Formula	Symmetry	Functional	Remark	Result
DyIrSi3 (dysprosium iridium silicide)	I4mm, No. 107	hybrid DFT (HSE06)	-	ratio of electrical conductivity to relaxation time at room temperature without doping 410 ×10¹⁸ per Ω m s; ratio of electrical conductivity to relaxation time at 600 K without doping 410 ×10¹⁸ per Ω m s; ratio of electrical conductivity to relaxation time at 900 K without doping 410 ×10¹⁸ per Ω m s
Cd2As3I	C2/c, No. 15	r2SCAN + spin-orbit coupling	The undoped crystal's own electrons and holes change the coefficient by 10 μV/K or more up to 10¹⁸ per cm³ at 900 K, and the second set's often at heavier doping and lower temperature too. Those values hang on the gap, and on giving electrons and holes the same relaxation time. r2SCAN usually makes a gap too narrow. HSE06 gives these bands a gap of 1.44 eV	σ/τ (undoped, best-conducting axis, 600 K) 0.00018 ×10¹⁸ per Ω m s; σ/τ (undoped, best-conducting axis, 900 K) 0.014 ×10¹⁸ per Ω m s; undoped electrical conductivity normalised by relaxation time τ (second principal axis, 600 K) 0.00013 ×10¹⁸ per Ω m s; undoped electrical conductivity normalised by relaxation time τ (second principal axis, 900 K) 0.0097 ×10¹⁸ per Ω m s; lowest principal conductivity over scattering time at 600 K without doping 8.3e-05 ×10¹⁸ per Ω m s; lowest principal conductivity over scattering time at 900 K without doping 0.0067 ×10¹⁸ per Ω m s
CuAl3As2Se2	P-4m2, No. 115	r2SCAN + spin-orbit coupling	The undoped crystal's own electrons and holes change the coefficient by 10 μV/K or more up to 10¹⁸ per cm³ at 900 K, and the second set's often at heavier doping and lower temperature too. Those values hang on the gap, and on giving electrons and holes the same relaxation time. r2SCAN usually makes a gap too narrow. HSE06 gives these bands a gap of 1.97 eV	relaxation-time-normalized electrical conductivity of the undoped crystal parallel to the a axis at 900 K 0.0042 ×10¹⁸ per Ω m s; undoped electrical conductivity over relaxation time along the c axis at 900 K 0.0014 ×10¹⁸ per Ω m s
BaMg2Ge2 (barium magnesium germanide)	I4/mmm, No. 139	r2SCAN + spin-orbit coupling	The undoped crystal's own electrons and holes change the coefficient by 10 μV/K or more up to 10²⁰ per cm³ at 300 K, up to 10²¹ at 600 K and up to 10²¹ at 900 K, and the second set's often at heavier doping and lower temperature too. Those values, of which some even have their sign reversed, hang on the overlap, and on giving electrons and holes the same relaxation time. r2SCAN can close a real gap. HSE06 gives these bands no gap	ratio of electrical conductivity to relaxation time at room temperature without doping 76 ×10¹⁸ per Ω m s; ratio of electrical conductivity to relaxation time at 600 K without doping 83 ×10¹⁸ per Ω m s; ratio of electrical conductivity to relaxation time at 900 K without doping 94 ×10¹⁸ per Ω m s